Sc5Sn2Bi2 [Cmce] / r2SCAN+rVV10 / highest magnetic moment on any atom 0.15 Bohr magnetons / magnetisation μ0M 0.06 T / magnitude of the spin polarisation of the Fermi-level density of states 68 % / energetic preference for ferromagnetism over the lowest-lying alternative ordering 5 meV per magnetic atom